LAK on r2SCAN geometries gives the metal atom (of those within 4 Å) whose 1s level changes most at interstitial H (charge +1) in a-InGaZnO4 model prepared by cooling at 270 K/ps (remark: such values missed their lab check; a learned potential made the glass; some sites include a lasting rearrangement of the glass) a size of the quadrupole coupling C_Q of ⁶⁷Zn (mean over 13 sites where that is Zn) of 34.0 MHz, a size of the quadrupole coupling C_Q of ⁶⁷Zn (lowest of 13 sites where that is Zn) of 16.5 MHz, a size of the quadrupole coupling C_Q of ⁶⁷Zn (highest of 13 sites where that is Zn) of 52.8 MHz, a scatter (1σ) of the size of the quadrupole coupling C_Q of ⁶⁷Zn (over 13 sites where that is Zn) of 12.3 MHz and a size of the quadrupole coupling C_Q of ⁶⁷Zn (mean over the 8 sites where it's bonded to 4 O) of 28.6 MHz.
HSE06 on r2SCAN geometries predicts that a metal with a share of the trapped electrons at an O vacancy holding one H (charge -1; with two electrons trapped on metals) in amorphous In-Zn-O with In:Zn = 1:5 (remark: such values missed their lab check; a learned potential made the glass; most sites may ionize in a larger cell; some sites include a lasting rearrangement of the glass; most sites are probably less stable than at charge +1) has a size of the quadrupole coupling C_Q of ⁶⁷Zn (mean over 22 sites where that is Zn) of 24.5 MHz, a size of the quadrupole coupling C_Q of ⁶⁷Zn (lowest of 22 sites where that is Zn) of 11.1 MHz, a size of the quadrupole coupling C_Q of ⁶⁷Zn (highest of 22 sites where that is Zn) of 45.8 MHz, a scatter (1σ) of the size of the quadrupole coupling C_Q of ⁶⁷Zn (over 22 sites where that is Zn) of 11.1 MHz, a size of the quadrupole coupling C_Q of ⁶⁷Zn (mean over the 4 sites where it's bonded to 2 O) of 41.6 MHz and a size of the quadrupole coupling C_Q of ⁶⁷Zn (mean over the 4 sites where it's bonded to 2 O and 1 H) of 27.8 MHz.